First-principles data

At the DFT (r2SCAN) level, HgGa4As4S in R3m shows a mean phonon frequency (Hg) of 61 cm-1, a mean phonon frequency (Ga) of 177 cm-1, a mean phonon frequency (As) of 185 cm-1 and a mean phonon frequency (S) of 244 cm-1.